Computed values

crystal & system & functional & remark & Zn 1s binding energy shift without final-state effects, relative to the Zn average in the defect-free film [eV] & change in the atom's initial-state Zn 1s binding energy on introducing the defect [eV] \\
\hline
amorphous InGaZnO₄ & Zn atom (bonded to 4 O; 2.16 Å from the defect) at an O vacancy holding two H (charge 0; as two H on metals; the missing O was bonded to 1 In, 1 Ga and 1 Zn; nearest metals Ga at 1.8 Å, Zn at 2.2 Å, In at 2.3 Å, Zn at 2.8 Å and Ga at 3.6 Å) & r2SCAN & not checked against measurements; a learned potential made the glass; includes a lasting rearrangement of the glass; with the core hole its sign may differ & 0.24 & 0.45 \\
amorphous multicomponent oxide with In, Ga and Zn cations in a mole ratio of 1:3:6 & Zn atom (bonded to 4 O; 2.75 Å from the defect) at an O vacancy holding two H (charge +2; as one H on metal and a hydroxyl; the missing O was bonded to 1 Ga and 3 Zn; nearest metals Ga at 1.8 Å, Zn at 2.1 Å, Zn at 2.3 Å, Zn at 2.8 Å and Zn at 3.3 Å) & r2SCAN & not checked against measurements; a learned potential made the glass; the structure isn't a minimum in HSE06; without the cell's charged background, about 0.2 eV higher per unit of positive charge; with the core hole its sign may differ & 0.03 & 0.29 \\